r²SCAN predicts that interstitial C near the SiO₂/4H-SiC interfaces on both polar faces (2.1 Å into the amorphous SiO2 from interface 1, the Si face, (0001), of 4H-SiC against SiO2, bonded to 1 O at charge +2, bonded to 1 H + 1 O + 1 Si at charge -1) (remark: one site in one model; a metastable level in HSE06; the defect moves or rebonds away from this site; the same calculation in HSE06 missed its lab check) has a thermodynamic charge-state transition energy (+1/0) measured from the valence band top of 4H-SiC of 0.11 eV.